Mg2S3Se3SnZn3 (No. 157) by DFT-PBE → density 3.898 g/cm³, mean distance to the nearest neighbour 2.477 Å, lattice constant a 6.963 Å, lattice constant c 7.066 Å, mean distance from Mg to its 4 nearest neighbours 2.542 Å, mean distance from Sn to its 4 nearest neighbours 2.830 Å
C3SiTa4 (No. 221) by DFT-PBE → density 12.92 g/cm³, mean distance to the nearest neighbour 2.330 Å, lattice constant a 4.661 Å, mean distance from C to its 6 nearest neighbours 2.330 Å, mean distance from Si to its 6 nearest neighbours 2.330 Å
GaNi6PSn (No. 174) by DFT-PBE → density 8.339 g/cm³, mean distance to the nearest neighbour 2.334 Å, lattice constant a 6.380 Å, lattice constant c 3.229 Å, mean distance from Sn to its 9 nearest neighbours 2.604 Å, mean distance from Ga to its 9 nearest neighbours 2.489 Å
LiNO3 (lithium nitrate) (No. 167) by DFT-PBE → density 2.280 g/cm³, mean distance to the nearest neighbour 1.450 Å, lattice constant a 4.754 Å, lattice constant c 15.39 Å, mean distance from Li to its 6 nearest neighbours 2.182 Å [observed: density 2.38 g/cm³ (298 K), a = 4.68, c = 15.23 Å (G0_1 type)]
Al-Ni compound AlNi (No. 12) by DFT-PBE → density 5.470 g/cm³, mean distance to the nearest neighbour 2.420 Å, lattice constant a 11.63 Å, lattice constant b 3.985 Å, lattice constant c 6.656 Å, β of the conventional cell 122.5 ° [observed: AlNi (Pm-3m): density 5.86 g/cm³]
ordered Al0.25Ga0.75N (No. 156) by DFT-PBEsol → density 5.444 g/cm³, mean distance to the nearest neighbour 1.924 Å, lattice constant a 3.164 Å, lattice constant c 10.28 Å, mean distance from Al to its 4 nearest neighbours 1.910 Å, mean distance from Ga to its 4 nearest neighbours 1.942 Å
Al3InGa4Sb8 (aluminum indium gallium antimonide) (No. 1) by DFT-PBEsol → density 5.090 g/cm³, mean distance to the nearest neighbour 2.659 Å, lattice constant a 8.398 Å, lattice constant b 8.399 Å, lattice constant c 8.717 Å, mean distance from In to its 4 nearest neighbours 2.777 Å
TaNbO5 (Pmc21) by DFT (LDA) → density 5.036 g/cm³, mean distance to the nearest neighbour 1.845 Å, lattice constant a 3.518 Å, lattice constant b 5.600 Å, lattice constant c 11.85 Å, mean distance from Ta to its 5 nearest neighbours 1.910 Å
MgZnTe2 (P-4m2) by DFT-PBE → density 4.479 g/cm³, mean distance to the nearest neighbour 2.724 Å, mean distance from Zn to its 4 nearest neighbours 2.698 Å, mean distance from Mg to its 4 nearest neighbours 2.801 Å
Sc3CuRu2 (P-3m1) by DFT-PBE → density 6.626 g/cm³, mean distance to the nearest neighbour 2.777 Å, lattice constant a 4.559 Å, lattice constant c 5.577 Å, mean distance from Ru to its 8 nearest neighbours 2.786 Å, mean distance from Cu to its 8 nearest neighbours 2.800 Å
BiNa6O8Sb (No. 3) by DFT-PBE → density 4.686 g/cm³, mean distance to the nearest neighbour 2.165 Å, lattice constant a 5.641 Å, lattice constant b 6.737 Å, lattice constant c 5.913 Å, β of the conventional cell 109.8 °
ordered Sc0.75In0.25N (No. 215) by DFT-PBE → density 4.236 g/cm³, mean distance to the nearest neighbour 2.125 Å, lattice constant a 4.930 Å, mean distance from Sc to its 4 nearest neighbours 2.114 Å, mean distance from In to its 4 nearest neighbours 2.199 Å